Calculated properties

non-crystalline InGaZnO₄, O atom (bonded to 2 In, 1 Ga and 1 Zn; 2.90 Å from the defect) at interstitial H (charge +1; as a hydroxyl; nearest metals Zn at 2.3 Å, Zn at 2.3 Å, Zn at 2.6 Å, Zn at 2.6 Å and In at 2.8 Å); LAK on r²SCAN geometries (remark: such values missed their lab check; a learned potential made the glass); ¹⁷O QCC (C_Q): -1.98 MHz